First-principles data

DFT-PBEsol gives Bi2Mg2NaRb in P4mm an elastic constant C33 of 17.31 GPa, an elastic constant C44 of 5.85 GPa, a Poisson's ratio (Hill average) of 0.269, a longitudinal speed of sound in a polycrystal of 2.501 km/s, a transverse speed of sound in a polycrystal of 1.405 km/s and an elastic Debye temperature of 145.4 K.

r2SCAN+rVV10 predicts that ZrHf2S2Se4 in C2/m has a mean distance from the Hf site to its 6 nearest neighbours of 2.607 Å.